Calculated properties

crystal & case & theory & remark & result \\
\hline
the reaction H2O* + O* → 2 OH* on Si-terminated Mo5Si3(110) & - & rev-vdW-DF2 & - & length of the breaking O-H bond in the transition state 1.22 Å; r(H···O) of the newly forming bond in the transition structure 1.26 Å; absolute value of the transition-state imaginary frequency, frozen slab 919 cm^-1; net atomic Bader charges summed over the adsorbate in the transition state -1.49 e; zero-point energy correction to the forward activation energy -0.10 eV \\
the reaction hfac* + CH3OH* → Hhfac* + CH3O* on Ir(111) & Hhfac: hexafluoroacetylacetone (enol), hfac: hexafluoroacetylacetonate & rev-vdW-DF2 & - & length of the breaking O-H bond in the transition state 1.57 Å; r(O···H) of the newly forming bond in the transition structure 1.05 Å; absolute value of the transition-state imaginary frequency, frozen slab 110 cm^-1; net atomic Bader charges summed over the adsorbate in the transition state -1.07 e; zero-point energy correction to the forward activation energy -0.06 eV \\
the reaction Hdmap* → dmap* + H* on Si-terminated NiSi2(111) & Hdmap: 1-dimethylamino-2-propanol, dmap: 1-dimethylamino-2-propoxide & rev-vdW-DF2 & - & length of the breaking O-H bond in the transition state 1.28 Å; absolute value of the transition-state imaginary frequency, frozen slab 1376 cm^-1; net atomic Bader charges summed over the adsorbate in the transition state -0.45 e; zero-point energy correction to the forward activation energy -0.19 eV \\
the reaction COH* → CO* + H* on Co/Si-terminated CoSi2(110) & - & rev-vdW-DF2 & - & length of the breaking O-H bond in the transition state 1.14 Å; absolute value of the transition-state imaginary frequency, frozen slab 563 cm^-1; net atomic Bader charges summed over the adsorbate in the transition state -0.34 e; zero-point energy correction to the forward activation energy -0.18 eV \\
MoO(OH)Br$_{2}$* → MoO$_{2}$Br$_{2}$* + H* on the Si-terminated tetragonal MoSi$_{2}$(112) surface & - & rev-vdW-DF2 & the surface itself rearranges; the saddle is mainly another motion than the bond's breaking; further bonds break past the saddle & length of the breaking O-H bond in the transition state 2.51 Å; absolute value of the transition-state imaginary frequency, frozen slab 192 cm^-1; net atomic Bader charges summed over the adsorbate in the transition state -2.51 e; zero-point energy correction to the forward activation energy -0.19 eV \\
the reaction hfac* + H2O* → Hhfac* + OH* on Cu(111) & Hhfac: hexafluoroacetylacetone (enol), hfac: hexafluoroacetylacetonate & rev-vdW-DF2 & - & length of the breaking O-H bond in the transition state 1.32 Å; r(O···H) of the newly forming bond in the transition structure 1.15 Å; absolute value of the transition-state imaginary frequency, frozen slab 716 cm^-1; net atomic Bader charges summed over the adsorbate in the transition state -1.17 e; zero-point energy correction to the forward activation energy -0.11 eV \\
reaction Hdmap* → dmap* + H* on Ni/Si-terminated NiSi(111) & Hdmap: 1-dimethylamino-2-propanol, dmap: 1-dimethylamino-2-propoxide & rev-vdW-DF2 & - & length of the breaking O-H bond in the transition state 1.27 Å; absolute value of the transition-state imaginary frequency, frozen slab 1257 cm^-1; net atomic Bader charges summed over the adsorbate in the transition state -0.50 e; zero-point energy correction to the forward activation energy -0.16 eV \\
the reaction acac* + HCOOH* → Hacac* + HCOO* on Co(0001) & Hacac: acetylacetone (enol), acac: acetylacetonate & rev-vdW-DF2 & - & length of the breaking O-H bond in the transition state 1.29 Å; r(O···H) of the newly forming bond in the transition structure 1.16 Å; absolute value of the transition-state imaginary frequency, frozen slab 759 cm^-1; net atomic Bader charges summed over the adsorbate in the transition state -1.38 e; zero-point energy correction to the forward activation energy -0.13 eV \\
the reaction CH3OH* + O* → CH3O* + OH* on Mo(111) & - & rev-vdW-DF2 & - & length of the breaking O-H bond in the transition state 1.13 Å; r(H···O) of the newly forming bond in the transition structure 1.31 Å; absolute value of the transition-state imaginary frequency, frozen slab 321 cm^-1; net atomic Bader charges summed over the adsorbate in the transition state -1.12 e \\
the reaction Hdmap* → dmap* + H* on Al/Ni-terminated NiAl(110) & Hdmap: 1-dimethylamino-2-propanol, dmap: 1-dimethylamino-2-propoxide & rev-vdW-DF2 & - & length of the breaking O-H bond in the transition state 1.31 Å; absolute value of the transition-state imaginary frequency, frozen slab 1050 cm^-1; net atomic Bader charges summed over the adsorbate in the transition state -0.57 e; zero-point energy correction to the forward activation energy -0.17 eV \\
OH* dissociation to H* and O* on the Ni(111) surface & - & rev-vdW-DF2 & - & length of the breaking O-H bond in the transition state 1.32 Å; absolute value of the transition-state imaginary frequency, frozen slab 1261 cm^-1; net atomic Bader charges summed over the adsorbate in the transition state -0.70 e; zero-point energy correction to the forward activation energy -0.20 eV \\
H-transfer step from adsorbed Ru(OH) to the Ru(10-15) surface, Ru(OH)* → RuO* + H* & - & rev-vdW-DF2 & - & length of the breaking O-H bond in the transition state 1.43 Å; absolute value of the transition-state imaginary frequency, frozen slab 1282 cm^-1; net atomic Bader charges summed over the adsorbate in the transition state -0.16 e; zero-point energy correction to the forward activation energy -0.18 eV \\
CH$_{2}$OH* dissociation to HCHO* and H* on the Mo/N termination of β-Mo$_{2}$N(001) & - & rev-vdW-DF2 & - & length of the breaking O-H bond in the transition state 1.34 Å; absolute value of the transition-state imaginary frequency, frozen slab 1368 cm^-1; net atomic Bader charges summed over the adsorbate in the transition state -0.76 e; zero-point energy correction to the forward activation energy -0.20 eV \\
elementary step CH$_{3}$OH* + Cl* → CH$_{3}$O* + HCl* on W(110) & - & rev-vdW-DF2 & - & length of the breaking O-H bond in the transition state 3.94 Å; r(H···Cl) of the newly forming bond in the transition structure 1.31 Å; absolute value of the transition-state imaginary frequency, frozen slab 116 cm^-1; net atomic Bader charges summed over the adsorbate in the transition state -0.51 e; zero-point energy correction to the forward activation energy -0.15 eV \\
formation of H* and O* from OH* on the Si-terminated (021) plane of C49-type TiSi$_{2}$ (axis convention a < c < b) & - & rev-vdW-DF2 & - & length of the breaking O-H bond in the transition state 1.27 Å; absolute value of the transition-state imaginary frequency, frozen slab 1365 cm^-1; net atomic Bader charges summed over the adsorbate in the transition state -1.15 e; zero-point energy correction to the forward activation energy -0.17 eV \\
elementary step CH$_{3}$OH* → CH$_{3}$O* + H* on the Al-terminated (110) surface of γ-TiAl & - & rev-vdW-DF2 & - & length of the breaking O-H bond in the transition state 1.28 Å; absolute value of the transition-state imaginary frequency, frozen slab 1222 cm^-1; net atomic Bader charges summed over the adsorbate in the transition state -0.78 e; zero-point energy correction to the forward activation energy -0.20 eV \\
dissociation of adsorbed OH into adsorbed H and O on Al/Rh-terminated RhAl(110) & - & rev-vdW-DF2 & - & length of the breaking O-H bond in the transition state 1.29 Å; absolute value of the transition-state imaginary frequency, frozen slab 1258 cm^-1; net atomic Bader charges summed over the adsorbate in the transition state -1.18 e; zero-point energy correction to the forward activation energy -0.17 eV \\
dissociation of adsorbed COOH into adsorbed CO$_{2}$ and H on the Al/Ir-terminated IrAl(110) surface & - & rev-vdW-DF2 & - & length of the breaking O-H bond in the transition state 1.41 Å; absolute value of the transition-state imaginary frequency, frozen slab 1199 cm^-1; net atomic Bader charges summed over the adsorbate in the transition state -0.86 e; zero-point energy correction to the forward activation energy -0.21 eV \\
H$_{2}$O* + Cl* -> HCl* + OH* step on the Al-terminated RuAl(100) slab & - & rev-vdW-DF2 & - & length of the breaking O-H bond in the transition state 2.75 Å; r(H···Cl) of the newly forming bond in the transition structure 1.31 Å; absolute value of the transition-state imaginary frequency, frozen slab 251 cm^-1; net atomic Bader charges summed over the adsorbate in the transition state -1.00 e; zero-point energy correction to the forward activation energy -0.13 eV \\
dissociation of adsorbed HCOOH into adsorbed HCOO and H on CO-precovered Rh(111) (9.9 CO per nm²) & periodic surface cell of 1.01 square nanometres & rev-vdW-DF2 & the barrier may be too high, as the path starts above the reactants' lowest state & length of the breaking O-H bond in the transition state 1.70 Å; absolute value of the transition-state imaginary frequency, frozen slab 634 cm^-1; net atomic Bader charges summed over the adsorbate in the transition state -0.38 e; zero-point energy correction to the forward activation energy -0.23 eV \\
the reaction CH2CCHC(CH2)OH* → CH2CCHC(CH2)O* + H* on Si-terminated PtSi(011) (axes b < a < c) & - & rev-vdW-DF2 & the barrier may be too low, as DFT didn't follow the whole path & length of the breaking O-H bond in the transition state 1.54 Å; absolute value of the transition-state imaginary frequency, frozen slab 241 cm^-1; net atomic Bader charges summed over the adsorbate in the transition state -1.70 e; zero-point energy correction to the forward activation energy -0.16 eV \\
the reaction H2O* + O* → 2 OH* on Ni-terminated δ-Ni2Si(100) (axes b < a < c) & - & rev-vdW-DF2 & - & length of the breaking O-H bond in the transition state 1.13 Å; r(H···O) of the newly forming bond in the transition structure 1.35 Å; absolute value of the transition-state imaginary frequency, frozen slab 372 cm^-1; net atomic Bader charges summed over the adsorbate in the transition state -1.38 e; zero-point energy correction to the forward activation energy -0.10 eV \\
COOH* → CO$_{2}$* + H* step on the Si-terminated RhSi(011) slab (MnP prototype, axes b < a < c) & - & rev-vdW-DF2 & - & length of the breaking O-H bond in the transition state 1.46 Å; absolute value of the transition-state imaginary frequency, frozen slab 944 cm^-1; net atomic Bader charges summed over the adsorbate in the transition state -0.82 e; zero-point energy correction to the forward activation energy -0.20 eV \\
COOH_ad → CO$_{2}$_ad + H_ad on the (010) facet of ScSi terminated by both Sc and Si (axis lengths c < a < b) & - & rev-vdW-DF2 & - & length of the breaking O-H bond in the transition state 1.26 Å; absolute value of the transition-state imaginary frequency, frozen slab 1390 cm^-1; net atomic Bader charges summed over the adsorbate in the transition state -1.19 e; zero-point energy correction to the forward activation energy -0.20 eV \\
reaction H2O* + O* → 2 OH* on Al-terminated θ-CuAl2(001) & - & rev-vdW-DF2 & - & length of the breaking O-H bond in the transition state 0.99 Å; r(H···O) of the newly forming bond in the transition structure 1.93 Å; absolute value of the transition-state imaginary frequency, frozen slab 12 cm^-1; net atomic Bader charges summed over the adsorbate in the transition state -1.81 e; zero-point energy correction to the forward activation energy 0.02 eV \\
dissociation of adsorbed CH$_{3}$OH into adsorbed CH$_{3}$O and H on the Al/Co-terminated CoAl(110) surface & - & rev-vdW-DF2 & - & length of the breaking O-H bond in the transition state 1.24 Å; absolute value of the transition-state imaginary frequency, frozen slab 1129 cm^-1; net atomic Bader charges summed over the adsorbate in the transition state -0.43 e; zero-point energy correction to the forward activation energy -0.22 eV \\